DFT results

According to hybrid DFT (HSE06), N₂NiSi₄Sr₂Zn₃ (C222) has a N(E) within ~0.4 eV of EF of 0.181 states/eV per atom, a highest Gamma-point phonon wavenumber of the calculated cell of 994.1 cm-1 and an energy relative to the composition-weighted average of SrNi₂Si₂N and SrZn₂Si₂N in their I4/mmm forms of -12.03 meV/atom.